r2SCAN+D3(BJ) run on NbWS2Se2 (P-6m2) (remark: doubtful) finished: density of states within about 0.4 eV of the Fermi level = 0.399 states/eV per atom
DFT-HSE06 run on Si (C2/m) finished: computed band gap = 0.9 eV; vs experiment: Si (Fd-3m): band gap = 1.11 eV (300 K)